| Formula | Case | Functional | Remark | Result |
|---|---|---|---|---|
| bare W(110) surface | reaction Zr(NMe2)4 → C8H23N4Zr* + H* (by C-H scission; Zr(NMe2)4 = tetrakis(dimethylamido)zirconium) at a full inhibitor layer of aniline (bound by aniline → C6H6N* + ½ H2; 2.7 per nm²), 1.48 nm² cell, gas at 10 Pa | transition-state theory on r²SCAN+rVV10 | not checked against measurements; an unconfirmed saddle; with estimated vibrations | log₁₀ of the Arrhenius prefactor for the surface reaction starting from the adsorbed state, in s⁻¹, at 250 °C 8.0; decadic logarithm of the rate coefficient in s⁻¹ for reaction out of the adsorbed state at 250 °C -0.9 |
| bare Mo(110) | reaction [C8H18O3P]* + MoO2Cl2 → Cl* + [C8H18O3P]MoO2Cl* at a full inhibitor layer of octylphosphonic acid (bound by OctPO3H2 → PC8H18O3* + ½ H2; 5.9 per nm²), 1.54 nm² cell, gas at 10 Pa | transition-state theory on r²SCAN+rVV10 | not checked against measurements; a structure isn't fully relaxed; from a constrained structure, not a true saddle; its electronic state is in doubt; with estimated vibrations | log₁₀ of the Arrhenius prefactor for the surface reaction starting from the adsorbed state, in s⁻¹, at 400 °C 11.5; decadic logarithm of the rate coefficient in s⁻¹ for reaction out of the adsorbed state at 400 °C -22.7 |
| bare Cu(111) surface | reaction Ru(EtCp)2 → Ru(EtCp)* + EtCp* (Ru(EtCp)2 = bis(ethylcyclopentadienyl)ruthenium) at a full inhibitor layer of 1-hexene (bound by BuCHCH2 → C6H11* + ½ H2; 2.7 per nm²), less one molecule per cell,, 1.48 nm² cell, gas at 10 Pa | transition-state theory on r²SCAN+rVV10 | not checked against measurements; from a constrained structure, not a true saddle; the inhibitors move aside, over an unknown barrier; with estimated vibrations | log₁₀ of the Arrhenius prefactor for the surface reaction starting from the adsorbed state, in s⁻¹, at 250 °C 13.9; decadic logarithm of the rate coefficient in s⁻¹ for reaction out of the adsorbed state at 250 °C -3.4 |
| amorphous MoO3 with 4.1 OH per nm² (a model of molybdenum's native oxide) | reaction O-H* + Mo(PhEt)2 → O-Mo(PhEt)(PhEt·H)* (Mo(PhEt)2 = bis(ethylbenzene)molybdenum), 1.46 nm² cell, gas at 10 Pa | transition-state theory on r²SCAN+rVV10 | this method missed its lab check on sticking probabilities; a higher saddle may lie on the way; a lower path may exist; one patch of a glass that a learned potential made; other bonds change too; with estimated vibrations | log₁₀ of the Arrhenius prefactor for the surface reaction starting from the adsorbed state, in s⁻¹, at 250 °C 12.6; decadic logarithm of the rate coefficient in s⁻¹ for reaction out of the adsorbed state at 250 °C -3.1 |
| TiN(100) (clean surface) | reaction Mo(CO)6 → Mo(CO)5* + CO* at a full inhibitor layer of butylphosphonic acid (bound by BuPO3H2 → PC4H10O3* + ½ H2; 5.6 per nm²), less one molecule per cell,, 1.78 nm² cell, gas at 10 Pa | transition-state theory on r²SCAN+rVV10 | not checked against measurements; a surface atom is drawn up, over an unknown barrier; from a constrained structure, not a true saddle; its electronic state is in doubt; with estimated vibrations | log₁₀ of the Arrhenius prefactor for the surface reaction starting from the adsorbed state, in s⁻¹, at 250 °C 10.6; decadic logarithm of the rate coefficient in s⁻¹ for reaction out of the adsorbed state at 250 °C -43.3 |
| bare Ru(10-10) surface | reaction [C6H5N]H* + Ru(EtCp)2 → [C6H5N]Ru(EtCp)* + EtCpH (Ru(EtCp)2 = bis(ethylcyclopentadienyl)ruthenium) at a full inhibitor layer of aniline (bound by aniline → C6H6N* + ½ H2; 3.3 per nm²), 0.92 nm² cell, gas at 10 Pa | transition-state theory on r²SCAN+rVV10 | not checked against measurements; a spectator ligand has slipped on or left its metal; an unconfirmed saddle; crowded by its periodic images; r2SCAN+rVV10's magnetism here may be an artefact; with estimated vibrations | log₁₀ of the Arrhenius prefactor for the surface reaction starting from the adsorbed state, in s⁻¹, at 250 °C 13.6; decadic logarithm of the rate coefficient in s⁻¹ for reaction out of the adsorbed state at 250 °C -16.7 |
| amorphous HfO2 film surface with an areal OH density of 6.7/nm² | reaction O-H* + HfCl4 → O-HfCl3* + HCl at a full inhibitor layer of methanethiol (bound by MeSH + OH* → CH3S* + H2O; 3.3 per nm²), less one molecule per cell,, 1.19 nm² cell, gas at 10 Pa | transition-state theory on r²SCAN+rVV10 | not checked against measurements; from a constrained structure, not a true saddle; one patch of a glass that a learned potential made; with estimated vibrations | log₁₀ of the Arrhenius prefactor for the surface reaction starting from the adsorbed state, in s⁻¹, at 250 °C 12.7; decadic logarithm of the rate coefficient in s⁻¹ for reaction out of the adsorbed state at 250 °C 3.4; log10 of the reaction probability per impingement at T = 250 °C -0.1 |
| amorphous Al2O3 film surface with an areal OH density of 7.2/nm² | reaction O-H* + MoCl5 → O-MoCl4* + HCl at a full inhibitor layer of benzoic acid (bound by PhCOOH + OH* → C7H5O2* + H2O; 4.5 per nm²), 1.11 nm² cell, gas at 10 Pa | transition-state theory on r²SCAN+rVV10 | not checked against measurements; from a constrained structure, not a true saddle; one patch of a glass that a learned potential made; the slab has a lower form; with estimated vibrations | log₁₀ of the Arrhenius prefactor for the surface reaction starting from the adsorbed state, in s⁻¹, at 400 °C 10.3; decadic logarithm of the rate coefficient in s⁻¹ for reaction out of the adsorbed state at 400 °C -23.8 |